Computed values

Formula	Symmetry	System	Method	Result
AgNa2O4P	I-42m	(100) facet, 12.1 Å slab	HLE17	electron affinity 4.4 eV
GaIn3N5Sc	Imm2	-	MACE-MPA-0 (machine-learned potential)	lowest optical phonon at the zone centre (negative if imaginary) 72.26 cm⁻¹
I6Li2Te	-	neutral point defect Li(Te) in a sheet, 63 atoms per supercell	mBEEF	net spin moment of the cell 3 μB; largest spin moment on one atom 0.288 μB
La5Mg6Sr	Immm	(001) facet, 8.4 Å slab	HSE06	work function 3.3 eV